First-principles data

With HSE06, we obtain for Bi2O2Te (space group I4/mmm) a calculated band gap of 0.30 eV.